First-principles data

HSE06 ΔSCF on r²SCAN+rVV10 geometries gives a C atom (in C2F4; bonded to 2 F and C, and to Si of the surface) of reacted C2F4 (turned into C2HF4O (with OH from the slab, on Si)) on α-cristobalite SiO2(101) surface with 4.9 single silanol groups per nm² (adsorbate coverage of 0.61 per nm²) (remark: its lab check passed, but had no case like this; other products may be lower) a C 1s binding energy (referenced to the vacuum level of the adsorbate-free surface, calibrated to one measured line) of 295.02 eV.

PBEsol ΔSCF on r²SCAN+rVV10 geometries predicts that a C atom (bonded to 3 H and C) of intact adsorbed EtI on adsorbate-free Mo(110) (adsorbate coverage of 0.89 per nm²) (remark: its lab check passed, but had no case like this; at best metastable, as a reacted form is lower) has a C 1s binding energy (referenced to the Fermi level, calibrated to one measured line) of 284.62 eV.

PBEsol ΔSCF on r²SCAN+rVV10 geometries predicts that a C atom (bonded to 3 H and Al, and to Ru of the surface; C-Al 2.11 Å, C-surface Ru 2.34 Å) of intact adsorbed AlMe3 on bare Ru(0001) (coverage 0.99 per nm²) (remark: its lab check passed, but had no case like this; at best metastable, as a reacted form is lower) has a C 1s binding energy (referenced to the Fermi level, calibrated to one measured line) of 284.03 eV.

HSE06 ΔSCF on r²SCAN+rVV10 geometries gives a C atom (in C6H17HfN2; bonded to 2 H, N and C; one of 2 alike) of the adsorbed product of the step O-Hf(NEtMe)3* → O-HfH(NEtMe)2* + MeN=CHMe (earlier: Hf(NEtMe)4 binds at O-H and loses NEtMe as HNEtMe) on hydroxylated monoclinic HfO2 (-111) facet with 2.3 terminal OH and 2.3 μ-OH groups per nm² (adsorbate coverage of 0.76 per nm²) (remark: its lab check passed, but had no case like this; the product may have lower forms) a C 1s binding energy (referenced to the vacuum level of the adsorbate-free surface, calibrated to one measured line) of 290.70 eV.

PBEsol ΔSCF on r²SCAN+rVV10 geometries gives a C atom (bonded to 3 H and Si; C-Si 1.84 Å) of intact adsorbed SiMe2(NMe2)2 on amorphous Al2O3 with 7.2 OH groups/nm² (adsorbate coverage of 0.90 per nm²) (remark: its lab check passed, but had no case like this; one small patch, and a learned potential made the glass; the surface is metastable, as it has a lower form) a C 1s binding energy (referenced to the vacuum level of the adsorbate-free surface, calibrated to one measured line) of 289.64 eV.